DFT results

Mn at the Σ9 (114)[1-10] symmetric tilt boundary in body-centred cubic Mo, substitutional (Mo replaced), solute loading 1.19 atoms per nm² by PBEsol + Landauer transport (remark: the same calculation in r2SCAN missed its lab check on pure metals' clean boundaries; what a magnetic solute adds depends strongly on the functional; the functionals differ on the solute's moment; may not be converged; its magnetic state is unsure) → solute-induced increase in specific grain boundary resistance -0.017 fΩ m², area-normalized resistance 0.822 fΩ m², electron reflection coefficient R (mean) 51.1 %, area-normalized Landauer conductance 0.6212 ×10¹⁵ S/m²